{"compound": "amorphous-like RuO2 layer on Ru(0001) with 3.8 surface OH per nm² (modelling Ru's native oxide)", "system": "reaction Ru(acac)3 → C15H20O6Ru* + H* (by C-H scission; Ru(acac)3 = tris(acetylacetonato)ruthenium), in-plane cell area 1.57 nm²", "method": "r2SCAN+rVV10", "remark": "one patch of a glass that a learned potential made", "d_TS(H–O) of the bond formed in the reaction [angstrom]": 1.16, "C–H separation at the saddle point for the bond that breaks [angstrom]": 1.46, "lower bound on the imaginary frequency along the reaction coordinate at the transition state [cm-1]": 1165}